Calculated properties

A neutral H interstitial in Pt4Au5 [I4/mmm] (27-atom cell, Pt-rich) was studied in r²SCAN (remark: doubtful), where its formation energy equals 0.28 eV.

A neutral missing P atom (site 2 of 4) in InGa₆P₄As₃ [Cm] (42-atom supercell, elemental reference states) was studied in HSE06 (remark: doubtful: it includes the strain energy of another functional's geometry), where its formation energy equals 3.90 eV.

the MoSi2-type Ti₂Pd (1 0 1) surface [I4/mmm] (14.7-Å-thick slab) was studied in PBEsol, where its vacuum work function equals 3.35 eV.

Fr₃FeF₆ (francium iron fluoride) [Fm3̄m] was studied in r2SCAN+rVV10, where its volume per atom equals 21.8 Å3/atom.

Within PET-OMat-S (machine-learned potential), Hf₃ZrTi₄Ge₄ (hafnium zirconium titanium germanide) [Amm2] is found to have a compression modulus of 128 GPa.

the ordered YTe₀.₅Se₀.₅ (112̄0) surface [P6₃/mmc] (8.2-Å-thick slab) was studied in PBEsol, where its vacuum work function equals 3.12 eV.

Within PBEsol, the ordered PbS₀.₂₅Se₀.₇₅ (0 0 1) surface [P2₁/m] (12.1-Å-thick slab) is found to have a calculated band-gap energy of 0.83 eV.

Within PBEsol, a film with its surfaces parallel to the (101) planes of Mg-Rh-Ag compound Mg₃RhAg₂ (approximately 9 Å thick, indexed in the unit cell of the ordered structure) (remark: doubtful) is found to have a N(E) within ~0.2 eV of E_F of 0.373 states/eV per atom.

Within HSE06, the (0 1 0) surface of Ta-Nb compound Ta₁₀Nb₃ [P1̄] (10.8-Å-thick slab) (remark: doubtful: it includes the strain energy of another functional's geometry) is found to have a surface energy of 2.87 J/m^2.

Within PBEsol, neutral H at an interstitial site in KYO₂ (potassium yttrium oxide) [P6₃/mmc] (calculated in a cell of 32 atoms) is found to have a maximum host-atom displacement of 0.170 Å.

Pb at the vanadium position (site 1 of 2) in V₂CrGaO₆ (vanadium chromium gallium oxide) [R3] (site fraction 1/8) was studied in PBEsol, where its N(E) within ~0.4 eV of E_F equals 0.443 states/eV per atom, its electron spin polarization in an energy window around E_F equals 95.72 %, its cell spin magnetic moment equals 1 μ_B and its maximum site-projected spin moment equals 2.203 μ_B.

Se substituting for Br (next to 3 Mn) in MnFeBr4 [R-3m] (1 in 16) was studied in SevenNet-l3i5 (machine-learned potential) (remark: doubtful: it includes the strain energy of another functional's geometry), where its substitution energy equals 1.14 eV.

The (1 1 0) surface of Pd-Ni-Al compound Pd₄NiAl₅ [P4/mmm] (8.5-Å-thick slab) was studied in r2SCAN+rVV10, where its N(E) within ~0.2 eV of E_F equals 0.407 states/eV per atom.

Within r²SCAN, Mn at the Rh position in Ti-Rh-Pt-Zn compound TiRhPtZn [I4̄m2] (x_Mn = 12.5%) is found to have a N(E) within ~0.4 eV of E_F of 0.397 states/eV per atom, an electron spin polarization in an energy window around E_F of -7.46 %, a cell spin magnetic moment of 2.729 μ_B and a maximum site-projected spin moment of 3.712 μ_B.

BaScAuSe₃ (barium scandium gold selenide) [P2₁/m] was studied in PET-MAD-S 1.6 (machine-learned potential), where its Voigt–Reuss–Hill shear modulus equals 25.05 GPa, its modulus of elasticity (Hill average) equals 64.02 GPa, its maximum zone-centre vibrational frequency of the computational cell equals 249.7 cm^-1, its ν_VRH equals 0.278, its v_L (polycrystal) equals 3.522 km s⁻¹ and its polycrystalline transverse sound velocity equals 1.954 km s⁻¹.

ordered Ta₀.₂₅Nb₀.₇₅Zn₃ [P6̄m2] was studied in r²SCAN (remark: doubtful: the cell and its end members may not have kept one structure), where its energy of mixing ΔE_mix (reference states: TaZn₃ and NbZn₃, both in space group P6̄m2) equals 1.592 meV per atom.